First-principles data

r2SCAN meta-GGA run on 4H-SiC, Be on the C site, global-minimum configuration found for each charge state (remark: not checked against measurements) finished: minimum eigenvalue of the elastic dipole tensor P(q = -1), electron chemical potential at the VBM (positive for a defect that expands the host) = 6.6 eV, median eigenvalue of Pij for q = -1 and EF = Ev (positive = lattice expansion) = 15.7 eV, largest principal value of the elastic dipole tensor in charge state -1 with the Fermi level at the VBM (positive for lattice expansion) = 19.7 eV
HSE06 hybrid DFT run on orthorhombic HfO2 in Pca21, #29, pair made of C on the O site and Si on the Hf site, global-minimum configuration found for each charge state (remark: not checked against measurements) finished: minimum eigenvalue of the elastic dipole tensor P(q = -2), electron chemical potential at the VBM (positive for a defect that expands the host) = -6.4 eV, median eigenvalue of Pij for q = -2 and EF = Ev (positive = lattice expansion) = 9.1 eV, largest principal value of the elastic dipole tensor in charge state -2 with the Fermi level at the VBM (positive for lattice expansion) = 16.6 eV
HSE06 hybrid DFT run on wurtzite GaN, K on the Ga site, global-minimum configuration found for each charge state (remark: the spin is unsure; not checked against measurements) finished: lowest eigenvalue of the elastic dipole tensor in charge state 0 (positive for lattice expansion) = 17.4 eV, intermediate principal elastic dipole component, charge 0 (sign convention: positive = expansive) = 19.8 eV, maximum eigenvalue of the elastic dipole tensor Pij for q = 0 (positive = expansive) = 19.8 eV
DD-r2SCAN run on wurtzite AlN, pair made of Zn on the Al site and an interstitial H atom, global-minimum configuration found for each charge state (remark: the pair may not be bound; not checked against measurements) finished: minimum eigenvalue of the elastic dipole tensor P(q = -2), electron chemical potential at the VBM (positive for a defect that expands the host) = 2.4 eV, median eigenvalue of Pij for q = -2 and EF = Ev (positive = lattice expansion) = 17.1 eV, largest principal value of the elastic dipole tensor in charge state -2 with the Fermi level at the VBM (positive for lattice expansion) = 17.5 eV